Computed values

CuZr2Sb3 (#115), compare: mixture by PBEsol against the same mixture relaxed again → PBEsol energy relative to the mixture of competing phases 69 meV atom⁻¹